DFT results

crystal & symmetry & theory & magnetic moment per atom [μB/atom] \\
\hline
ScGa2O3(BO3) & P21/m, no. 11 & DFT (PBEsol) & 0.00 \\
Rh2UO6 & P42/mnm, no. 136 & r2SCAN meta-GGA & 0.00 \\